When Ge3As2P in C2/m is calculated with LDA (remark: doubtful: it includes the strain energy of another functional's geometry), the formation energy from the elements is 0.0 eV atom⁻¹. We ran LDA on Cs2MgCdSbAs in I2_12_12_1 and found that its formation energy from the elements is -0.6 eV atom⁻¹. When LiSrBi in P4/nmm is calculated with r2SCAN, the formation energy from the elements is -1.0 eV atom⁻¹. We ran PBEsol on La4Zn4Al3In in Pm and found that its formation energy from the elements is -0.4 eV atom⁻¹.